First-principles data

Calculations on Cu2InGaSe4 [I-4, no. 82] (under biaxial strain of -1% in the (001) plane) with DFT (PBE) yield a volume of 23.9 Å³/atom.
Experiment gives LiI (Fm-3m) a shear modulus of 10.89 GPa (NaCl structure, polycrystal, 298 K, Voigt-Reuss-Hill average of single-crystal constants, from single-crystal elastic constants), a Young's modulus of 27.45 GPa (NaCl structure, polycrystal, 298 K, Voigt-Reuss-Hill average of single-crystal constants, from single-crystal elastic constants), a C11 of 28.5 GPa (single crystal, 298 K), a C12 of 14 GPa (rock salt, single crystal) and a C44 of 14.07 GPa (NaCl type, single crystal, 295 K). Calculations on LiI [Fm-3m] with DFT (PBE) yield a shear modulus (Hill average) of 13.40 GPa, a Young's modulus (Hill average) of 32.68 GPa, an elastic constant C11 of 34.81 GPa, an elastic constant C12 of 11.67 GPa and an elastic constant C44 of 14.78 GPa.
With DFT (PBE), we obtain for a 2D sheet of HfS2 (remark: without LO-TO splitting) a top optical phonon of 316 cm-1.
Calculations on ordered AlAs0.5P0.5 [P3m1, no. 156] with DFT (PBEsol) yield a hole mass (harmonic mean over directions) of 0.346 m_e.
With DFT (r2SCAN), we obtain for YSb [P63/mmc, no. 194] a density of states within about 0.2 eV of the Fermi level of 0.137 states/eV per atom, a shear modulus (Hill average) of 39.76 GPa, a Young's modulus (Hill average) of 98.48 GPa, an energy relative to the rocksalt structure of 75.52 meV/atom, a Poisson's ratio (Hill average) of 0.238 and a longitudinal speed of sound in a polycrystal of 4.516 km/s.
With revTPSS, we obtain for LaHfNO2 [Pmma] (at 9 GPa) a hole mass (harmonic mean over directions) of 0.559 m_e.
Calculations on GdPt3 [Pm-3m, no. 221] (cell parameters taken from GdIr3) with DFT (LDA) yield a net moment of 1.76 μB/atom.
Calculations on ordered Ga0.8Al0.2As [Imm2, no. 44] (uniaxially strained by -0.75% along [100]) with GFN1-xTB (tight binding) yield an energy relative to the unstrained cell of 0.313 meV/atom and a uniaxial stress, positive in tension of -0.581 GPa.
Calculations on tetragonal CaTiO3 [I4/mcm, no. 140] (under biaxial strain of -1.2% in the (001) plane) with DFT (r2SCAN) yield a strain normal to the (001) plane of 0.788 %.
With PBE+U, we obtain for RbCdCoF5 [Imma, no. 74] a largest spin moment on one atom of 2.780 μB.
With DFT (PBEsol), we obtain for a sheet of VMoSe3Te a density of states within about 0.2 eV of the Fermi level of 0.675 states/eV per atom.
With GLLB-SC, we obtain for a sheet of SnGeS2 (on the lattice of SnGeSe2) a computed smallest direct gap of 2.646 eV.